[r2SCAN+rVV10] (101) face of α-cristobalite (SiO2) bearing 4.9 single silanols (≡Si–OH) per square nanometre, reaction O-Pd(acac)* + N2H4 → O-Pd(NHNH2)* + Hacac (co-reactant's ligand exchange; following O-H* + Pd(acac)2 → O-Pd(acac)* + Hacac; the grafted Pd is bonded to one O and one OH of the surface), in-plane supercell area of 1.63 nm²: Hirshfeld (stockholder) charge of the reacting N atom in the transition structure = -0.19 e, Hirshfeld (stockholder) charge of the reacting H atom in the transition structure = 0.12 e, energy of the slab's highest occupied state with respect to vacuum after reaction and desorption of any gaseous byproduct = -5.42 eV, lowest unoccupied energy level of the product slab with respect to vacuum, without any gaseous by-product = -4.13 eV, reaction-induced change in the cell's outward surface dipole, with any gaseous byproduct removed, relative to the surface before the step = -0.38 e Å